Calculated properties

Calculations on tetragonal PbTe<sub>3</sub> [P4/mmm, #123] (at the lattice parameters of SnTe<sub>3</sub>) with DFT (LDA) yield a lowest optical phonon at the zone centre (negative if imaginary) of 35.17 cm⁻¹.
With PET-OMat-S (machine-learned potential), we obtain for rhombohedral Mg<sub>2</sub>Cd<sub>2</sub>S<sub>3</sub>Te [R3m, #160] (remark: without LO-TO splitting) a highest zone-center phonon of 357 cm⁻¹.
With r2SCAN+SOC, we obtain for orthorhombic CaLiAuAl [Cmc2<sub>1</sub>, #36] a calculated band gap of 0.0 eV.
With HSE06+D3(BJ), we obtain for InSiTe2S [C2] a volume of 26 Å³ per atom.
Calculations on orthorhombic V<sub>3</sub>MoSi<sub>2</sub> [Cmmm, #65] with DFT-PBEsol yield a bulk modulus of 210 GPa.
With vdW-DF, we obtain for tetragonal CaSc<sub>2</sub>Cu<sub>3</sub> [P4/mmm, #123] a volume of 19 Å³ per atom.
Calculations on TaNiCu4 [F-43m] with DFT-PBEsol yield a volume of 12 Å³ per atom.
With DFT (LDA), we obtain for triclinic Ag<sub>2</sub>Zn<sub>2</sub>AlGaTe<sub>6</sub> [P1, #1] a formation energy of -0.3 eV per atom.
Calculations on ScAl2N3 [P-6m2] with rSCAN yield a calculated smallest direct gap of 3.069 eV.
With DFT (LDA), we obtain for C40 CrSi<sub>2</sub> [P6<sub>2</sub>22, #180] a lowest optical phonon at the zone centre (negative if imaginary) of 209.9 cm⁻¹.
Calculations on cubic ScAgZn<sub>2</sub> [Fm-3m, #225] with HSE03 (remark: without LO-TO splitting) yield a highest zone-center phonon of 242 cm⁻¹.
With WC, we obtain for monoclinic Na<sub>2</sub>YScSe<sub>3</sub>S [Pm, #6] (remark: doubtful: it includes the strain energy of another functional's geometry) an energy of mixing from Na2YScSe4 and Na2YScS4 in the P2/m structure of 1.823 meV/atom.
Calculations on SrCu3O4 [P4/mmm] with DFT-r2SCAN yield a magnetic moment of 0.2 μB per atom.
With DFT-PBEsol, we obtain for tetragonal CaLa<sub>2</sub>AlO [P4/mmm, #123] a volume of 24 Å³ per atom.
With DFT-r2SCAN, we obtain for orthorhombic HfZr<sub>2</sub>Co<sub>3</sub>Zn<sub>3</sub>In<sub>3</sub> [Imm2, #44] (+1.5% (001) biaxial strain, out-of-plane dimension fixed) (remark: without LO-TO splitting) a highest zone-center phonon of 221 cm⁻¹.
Calculations on Y3GaN [Pm-3m] with DFT-PBEsol yield a phonon-limited resistivity at 300 K of 25 μΩ cm.